Calculated properties

Compound  Symmetry  Functional  Remark  Photon energy hν at the 1 per micron onset of direct absorption [eV]  Calculated E_onset − Eg [eV]  Photon energy hν at the 10 per micron onset of direct absorption [eV]  Linear absorption coefficient (direct transitions, 589 nm) [per μm]  Ideal solar cell efficiency for a 0.5 μm thick absorber with direct absorption only [%]
orthorhombic BiF4Rb  #59  r²SCAN shifted to the HSE06 gap+SOC  -  5.85  0.12  5.85  0.00  0.0
orthorhombic AlCs2Li3O4  #72  r²SCAN shifted to the HSE06 gap  -  6.11  0.40  6.59  0.00  0.0
PrNbO4  C2/c  r²SCAN shifted to the HSE06 gap  4f levels left out  5.41  0.07  5.81  0.00  0.0
monoclinic Cs3S6TmY2  #12  r²SCAN+rVV10 shifted to the HSE06 gap  4f levels left out  3.66  0.62  3.82  0.00  0.6
trigonal GdKO8Se2  #164  r²SCAN shifted to the HSE06 gap  -  6.28  0.38  6.89  0.00  0.0
monoclinic IrO6Sr2Ta  #12  r²SCAN shifted to the HSE06 gap  -  3.56  0.44  4.35  0.00  1.2
monoclinic AcGeS4Tl  #11  r²SCAN+rVV10 shifted to the HSE06 gap  -  3.44  0.49  3.97  0.00  1.5
triclinic C12H15N5O8  #2  r²SCAN+rVV10 shifted to the HSE06 gap  -  3.98  0.07  4.01  0.00  0.0
monoclinic Cl4HTl  #15  r²SCAN+rVV10 shifted to the HSE06 gap  -  3.62  0.18  3.90  0.00  0.8
tetragonal O9S2Sb2  #92  r²SCAN shifted to the HSE06 gap  -  5.83  0.17  5.89  0.00  0.0
triclinic C13H17NO3  #2  r²SCAN+rVV10 shifted to the HSE06 gap  -  4.01  0.16  4.03  0.00  0.0
orthorhombic CuRb2S4Ta  #70  r²SCAN+rVV10 shifted to the HSE06 gap  -  3.62  0.21  3.81  0.00  0.8
tetragonal F8K2PaRb  #119  r²SCAN shifted to the HSE06 gap  -  6.88  0.14  6.98  0.00  0.0
triclinic C10H2F4O2S  #2  r²SCAN+rVV10 shifted to the HSE06 gap  -  4.58  0.43  4.82  0.00  0.0
hexagonal As4KN3O6  #191  r²SCAN shifted to the HSE06 gap  -  4.56  0.44  5.01  0.00  0.0
orthorhombic H2INaS  #51  r²SCAN+rVV10 shifted to the HSE06 gap  -  5.00  0.06  5.33  0.00  0.0